crystal; space group; case; theory; remark; binding energy (positive if they attract) (Al_Hf(-1) + Mg_Hf(0) → Al_Hf–Mg_Hf(-1)) [eV]
HfO2; Pca21; Al on Hf's site next to Mg on Hf's site; DFT-HSE06; "the host may rearrange around Al_Hf–Mg_Hf(-1); the host may rearrange around Mg_Hf(0)"; 1.23